| compound | case | functional | remark | result |
|---|---|---|---|---|
| aqueous 1:1 reaction between [Ge(C₂O₄)(OH)₄]²⁻ and neutral C₂H₂O₄ yielding [Ge(C₂O₄)₂(OH)₂]²⁻ with loss of 2 H₂O | ligand, in any protonation state: oxalate | r2SCAN-D4/SMD//B3LYP-D4 with no outer waters | not checked against measurements, and ωB97M-V/SMD's mean absolute error on binding constants is 9.3 log units | log Keq at 25 °C 16.7 |
| reaction of [Sn(OH)₄(H₂O)₂] with C₁₀H₁₆N₂O₈ in water to give [Sn(C₁₀H₁₂N₂O₈)(H₂O)₂] and 4 H₂O | ligand, in any protonation state: ethylenediaminetetraacetate | r2SCAN-D4/SMD//B3LYP-D4 with no outer waters | not checked against measurements, and ωB97M-V/SMD's mean absolute error on binding constants is 9.3 log units | log Keq at 25 °C 22.7 |
| the aqueous equilibrium [MoO4]²⁻ + C6H6O3 ⇌ [MoO3(C6H5O3)(OH)]²⁻ | ligand, in any protonation state: maltolate | PBE0-D3(BJ)/SMD//B3LYP-D4 with no outer waters | not checked against measurements, and ωB97M-V/SMD's mean absolute error on binding constants is 9.3 log units | log Keq at 25 °C -7.7 |
| the aqueous equilibrium [Ge(OH)6]²⁻ + C9H7NO ⇌ [Ge(C9H6NO)(OH)5]²⁻ + H2O | ligand, in any protonation state: 8-hydroxyquinolinate | ωB97M-V/SMD//B3LYP-D4 with 12 explicit outer waters | not checked against measurements, and ωB97M-V/SMD's mean absolute error on binding constants is 2.5 log units | log Keq at 25 °C 2.9; standard reaction free energy ΔG° at 25 °C -16.7 kJ/mol |
| the aqueous equilibrium [Ru(OH)4(H2O)2] + HSO4⁻ + H⁺ ⇌ [RuO(SO4)(H2O)4] + H2O | ligand, in any protonation state: sulfate | ωB97M-V/SMD//B3LYP-D4 with 12 explicit outer waters | not checked against measurements, and ωB97M-V/SMD's mean absolute error on binding constants is 2.5 log units | log Keq at 25 °C 4.1; standard reaction free energy ΔG° at 25 °C -23.4 kJ/mol |
| ligand-exchange equilibrium [Pt(OH)₄(H₂O)₂] + C₅H₈O₂ ⇌ [Pt(C₅H₇O₂)(OH)₃(H₂O)₂] + H₂O in water | ligand, in any protonation state: acetylacetonate | ωB97M-V/SMD//B3LYP-D4 with 12 explicit outer waters plus a DLPNO-CCSD(T) correction found without them | not checked against measurements, and ωB97M-V/SMD's mean absolute error on binding constants is 2.5 log units | log Keq at 25 °C 9.5 |
| aqueous complexation of [Hf(OH)₂(H₂O)₆]²⁺ by C₆H₆O₂ yielding [Hf(C₆H₄O₂)(H₂O)₆]²⁺ + 2 H₂O | ligand, in any protonation state: catecholate | r2SCAN-D4/SMD//B3LYP-D4 with 12 explicit outer waters | not checked against measurements, and ωB97M-V/SMD's mean absolute error on binding constants is 2.5 log units | log Keq at 25 °C 5.4 |
| formation of [As(C₂H₃O₂)₂(OH)(H₂O)] from [As(C₂H₃O₂)(OH)₂] and C₂H₄O₂ in aqueous solution | ligand, in any protonation state: acetate | ωB97M-V/SMD//B3LYP-D4 with 12 explicit outer waters | not checked against measurements, and ωB97M-V/SMD's mean absolute error on binding constants is 2.5 log units | log Keq at 25 °C -4.3; standard reaction free energy ΔG° at 25 °C 24.5 kJ/mol |
| the aqueous equilibrium [Hf(OH)6]²⁻ + C3H6O3 ⇌ [Hf(C3H4O3)(OH)4]²⁻ + 2 H2O | ligand, in any protonation state: L-lactate | r2SCAN-D4/SMD//B3LYP-D4 with no outer waters | not checked against measurements, and ωB97M-V/SMD's mean absolute error on binding constants is 9.3 log units | log Keq at 25 °C 14.5 |
| aqueous complexation of [TiO(H₂O)₅]²⁺ by C₆H₆O₃ yielding [Ti(C₆H₅O₃)(OH)(H₂O)₃]²⁺ + 2 H₂O | ligand, in any protonation state: maltolate | r2SCAN-D4/SMD//B3LYP-D4 with 12 explicit outer waters | not checked against measurements, and ωB97M-V/SMD's mean absolute error on binding constants is 2.5 log units | log Keq at 25 °C 9.5 |
| aqueous 1:1 reaction between [Ge(OH)₆]²⁻ and neutral C₇H₆O₃ yielding [Ge(C₇H₄O₃)(OH)₄]²⁻ with loss of 2 H₂O | ligand, in any protonation state: salicylate | r2SCAN-D4/SMD//B3LYP-D4 with 12 explicit outer waters | not checked against measurements, and ωB97M-V/SMD's mean absolute error on binding constants is 2.5 log units | log Keq at 25 °C 10.9 |
| the aqueous equilibrium [Hf(C5H7O2)(OH)3(H2O)] + C5H8O2 ⇌ [Hf(C5H7O2)2(OH)2(H2O)] + H2O | ligand, in any protonation state: acetylacetonate | PBE0-D3(BJ)/SMD//B3LYP-D4 with no outer waters | not checked against measurements, and ωB97M-V/SMD's mean absolute error on binding constants is 9.3 log units | log Keq at 25 °C 3.4 |
| reaction of [TaO(OH)₃(H₂O)₂] with C₇H₆O₃ in water to give [Ta(C₇H₄O₃)(OH)₃(H₂O)] and 2 H₂O | ligand, in any protonation state: salicylate | r2SCAN-D4/SMD//B3LYP-D4 with 12 explicit outer waters | not checked against measurements, and ωB97M-V/SMD's mean absolute error on binding constants is 2.5 log units | log Keq at 25 °C 7.2 |
| ligand-exchange equilibrium [CrO₂(OH)₂] + C₂H₂O₄ ⇌ [CrO₂(C₂O₄)(H₂O)] + H₂O in water | ligand, in any protonation state: oxalate | LC-ωPBE-D3(BJ)/SMD//B3LYP-D4 with no outer waters | not checked against measurements, and ωB97M-V/SMD's mean absolute error on binding constants is 9.3 log units | log Keq at 25 °C -4.4 |